Computed values

revTPSS run on Sn₃Hf₂Te₁₀ (P-3m1) finished: mean density of states in a window of roughly ±0.4 eV centred on EF = 0.375 states/eV per atom
DFT-r2SCAN run on CrZr₂Hf₃N₆ (P2/m) finished: mean density of states in a window of roughly ±0.4 eV centred on EF = 0.304 states/eV per atom, DOS spin polarization near EF = -2.98 %, highest spin moment of any atom = 2.451 μB
BEEF-vdW run on Y₆As₂Sb₃Bi (C2/m) finished: mean density of states in a window of roughly ±0.4 eV centred on EF = 0.151 states/eV per atom
DFT-PBEsol run on Ta6W5Nb (Immm), -1.5% biaxial strain in the (001) plane, other dimensions held finished: mean density of states in a window of roughly ±0.4 eV centred on EF = 0.798 states/eV per atom, E_strain = 13.26 meV atom⁻¹, avg. in-plane stress (+ = tension) = -8.800 GPa